Simulation summary

Task: estimate the PBEsol+DMFT result for FePd4Ni4 (space group C2/m).
Answer: calculated E_gap 0.00 eV